According to r²SCAN+rVV10, MnTiSe₃ (P2₁/m) has a quadrupole coupling size (Ti) of 4.64 MHz and a highest NQR line (Ti) of 0.963 MHz.
According to r2SCAN meta-GGA, Nb₂VGe₆ (C222) has a quadrupole coupling size (V) of 0.980 MHz and a highest NQR line (V) of 0.210 MHz.
At the r2SCAN meta-GGA level, Sr₂NiRhCu₆ (R3̄) shows an elastic constant (C11) of 140 GPa, an elastic constant (C12) of 71.6 GPa, an elastic constant (C13) of 55.2 GPa, an elastic constant (C33) of 141 GPa, an elastic constant (C44) of 22.1 GPa and an elastic constant (C14) of -9.2 GPa.
At the r²SCAN+rVV10 level, Ba2LaGeS5 (Cmc21) shows a quadrupole coupling size (Ge) of 45.1 MHz and a highest NQR line (Ge) of 7.46 MHz.